Computed values

formula	symmetry	case	method	remark	density of electronic states g(E) within roughly 0.4 eV on either side of the Fermi level [states/eV per atom]
Sn3Si5C4Ge4	P3m1	neutral Ge vacancy (site 4 of 4), 48-atom cell	LDA	doubtful: the cells may differ in a second way, such as a distortion that only some of them made, so their differences needn't come from the stated change	0.122